* Y2SnS4 (space group Fd-3m): HSE06 calculated band gap 1.9 eV
* Ca2AuGa (space group Amm2): r2SCAN (remark: metallic, and in good metals electrons carry most of the heat) Pugh ratio (K/G) 3.32, longitudinal acoustic velocity 3.27 km s⁻¹, shear-wave speed cs 1.51 km s⁻¹, Debye velocity 1.71 km s⁻¹, Debye temperature 172 K, minimum lattice contribution to the thermal conductivity 0.40 W/(m·K)
* Cs2VIBr5 (space group I4mm): r2SCAN+U+rVV10 number of 4p electrons per bromine atom in filled states 5.5, centroid of the occupied Br 4p PDOS (E_VBM = 0) -2.01 eV
* Ti3NiIr2ZnAl2 (space group Amm2): r2SCAN lightness (L*) 79, CIELAB a* 1, b* 2, C* 2
* SrCu2 (space group I41/amd): r2SCAN unscreened free-carrier plasma energy ħω_p 4.39 eV, minimum unscreened ħω_p over polarizations 3.86 eV, lowest plasmon energy 7.02 eV, plasmonic quality factor −ε1/ε2 at 633 nm 0.32, solar-weighted absorptance of an optically thick sample 38 %, luminous transmittance of a 10 nm thick film 33 %
* La4RhZn3 (space group P4/mmm): r2SCAN ε″ (interband, 0.5 eV) 60, ε″ (interband, 0.75 eV) 50, ε″ (interband, 1 eV) 47, ε″ (interband, 1.25 eV) 30, ε″ (interband, 1.5 eV) 21, ε″ (interband, 2 eV) 18
* La2Y2Ge2N (space group I4/mmm): r2SCAN number of 4s electrons per germanium atom in filled states 1.4, occupied Ge 4s band centre relative to EF -8.15 eV, number of 4p electrons per germanium atom in filled states 3.2, occupied Ge 4p band centre relative to EF -1.91 eV, number of 2p electrons per nitrogen atom in filled states 4.1, occupied N 2p band centre relative to EF -3.64 eV
* La2Ni4ZnAs3 (space group P-4m2): r2SCAN ρλ along the worst axis 28.3 ×10⁻¹⁶ Ω m²
* TaVCrRu (space group P4mm): r2SCAN ε″ (interband, 0.5 eV) 65, ε″ (interband, 0.75 eV) 42, ε″ (interband, 1 eV) 43, ε″ (interband, 1.25 eV) 55, ε″ (interband, 1.5 eV) 54, ε″ (interband, 2 eV) 31
* KMnPaSe4 (space group P21/m): r2SCAN+rVV10 E_hull 60 meV atom⁻¹, cohesive energy 4.48 eV/atom, ρ 5.52 g cm⁻³, formation energy with SOC -1.337 eV/atom
* Fr2TaSCl5 (space group I4mm): HSE06 calculated smallest direct band-gap energy Eg,dir 3.49 eV, calculated electronic band gap Eg with SOC included 3.33 eV, calculated spin-orbit-corrected direct band-gap energy 3.43 eV
* SrCuSb (space group I41md): r2SCAN+rVV10 magnitude of the Cu quadrupole coupling constant 47.0 MHz, highest NQR transition frequency for Cu 23.5 MHz, EFG tensor eigenvalue Vzz for Sb -10.1 ×10²¹ V/m², (Vxx − Vyy)/Vzz at the Sb site 0.04, magnitude of the Sb quadrupole coupling constant 132 MHz, highest NQR transition frequency for Sb 39.6 MHz
* Y3CBr5 (space group P-1): r2SCAN r²SCAN bandgap excluding SOC 0.56 eV
* FrCuF3 (space group P4/mbm): r2SCAN mean atoms-in-molecules (AIM) basin volume for Fr 33.9 Å3, mean atoms-in-molecules (AIM) basin volume for Cu 11.0 Å3, mean atoms-in-molecules (AIM) basin volume for F 14.2 Å3
* Sr3Zn2Ga (space group P4/mmm): r2SCAN unscreened free-carrier plasma energy ħω_p 4.58 eV, minimum unscreened ħω_p over polarizations 4.07 eV, lowest plasmon energy 10.39 eV, plasmonic quality factor −ε1/ε2 at 633 nm 0.70, solar-weighted absorptance of an optically thick sample 32 %, luminous transmittance of a 10 nm thick film 38 %
* VPt8Zn2 (space group C2/m): r2SCAN ΔHf -0.4 eV/atom